FeNi5 [P4/mmm] / WC / density of states within about 0.2 eV of the Fermi level 1.306 states/eV per atom / spin polarisation near the Fermi level -71.45 % / largest spin moment on one atom 2.591 μB
tetragonal Sr2Pd [I4/mcm, #140] / DFT (r2SCAN) / lattice constant a 7.514 Å / lattice constant c 7.153 Å / density 4.633 g/cm³ / mean distance to the nearest neighbour 3.261 Å / shortest distance between two atoms 3.261 Å
Ge2Si3 [C2/c], (001) surface, 9.3 Å film, hydrogen-capped / LAK (remark: doubtful: it includes the strain energy of another functional's geometry) / surface energy relative to the bulk and H2 molecules 0.182 J/m²
triclinic Cs2Hg3Ge2S8 [P-1, #2], (1 1 0) surface plane, 8.0 Å slab / DFT (r2SCAN) / surface energy 0.2 J/m²
PbSnS2 [Pmmn], (100) surface, 8.2 Å film / vdW-DF-cx (remark: doubtful: it includes the strain energy of another functional's geometry) / surface energy 0.4 J/m²
monoclinic Hf2Zr3Se10 [C2/m, #12] / rVV10 (remark: doubtful: the gap is so narrow that the bands may be inverted) / electron effective mass 0.49 electron masses
SrCaSb2O2Se3 [Cm] / DFT (r2SCAN) (remark: doubtful: the cell and its end members may not have kept one structure) / energy of mixing from Ca2Sb2O2Se3 and Sr2Sb2O2Se3 in the C2/m structure 2.851 meV/atom
monoclinic CoMnS3 [P21/m, #11], (0 1 0) surface plane, 9.8 Å slab / DFT (LDA) (remark: doubtful) / magnetic moment 0.2 μB per atom